{"compound": "N dangling bond (backed by two Ga and one Al) with O in place of the N near the interface of Al2O3 on Al0.25Ga0.75N(0001)", "system": "N-face Al0.25Ga0.75N(000-1)/Al2O3, interface no. 2, 1.3 Å on the Al0.25Ga0.75N side", "method": "HISS", "remark": "one site in one model; shallow levels aren't counted", "stable charge state across the Al0.25Ga0.75N band gap [e]": 0.00}
{"compound": "N dangling bond (backed by three Ga) with added H near the interface of SiO2 on the polar faces of Al0.25Ga0.75N", "system": "N-face Al0.25Ga0.75N(000-1)/SiO2, interface no. 2, 1.1 Å on the Al0.25Ga0.75N side", "method": "TASK", "remark": "one site in one model; shallow levels aren't counted; a lower structure may be missing", "stable charge state across the Al0.25Ga0.75N band gap [e]": 0.00}